Computed values

wurtzite aluminum nitride, S-S pair (S_N–S_N), charge -1, spin 1/2, about Cs symmetry, nucleus: N with 4 Al at 1.83 to 1.89 Å, 1.89 Å from the atom with the most spin, mean of 2 alike
functional: r2SCAN on HSE06 geometries
quadrupole coupling eQVzz/h of ¹⁴N: -0.55 MHz
net spin on the atom (in its Voronoi cell): 0.056 electrons

HfO2 (Pca21), Al on Hf's site next to Ti on Hf's site, charge 0, spin 1/2, about C1 symmetry, nucleus: Hf with 7 O at 2.06 to 2.32 Å, 3.54 Å from the atom with the most spin
functional: PBEsol on HSE06 geometries
remark: a lower, rearranged state exists; the electron may be partly the host's own
net spin on the atom (in its Voronoi cell): 0.000 electrons